DFT results

| crystal | system | theory | remark | energy of the activated complex relative to the reactant in the gas phase [eV] |
|---|---|---|---|---|
| NH₃* → NH₂* + H* on Mo(110) already carrying 10.7 × 10¹⁴ O adatoms/cm² | 1.12 nm² cell | rev-vdW-DF2 | this method missed its lab check on clean surfaces' barriers; the layer has a lower arrangement that the search missed; the barrier may be too high, as the path starts above the reactants' lowest state; any barrier to entering the layer is left out | -0.18 |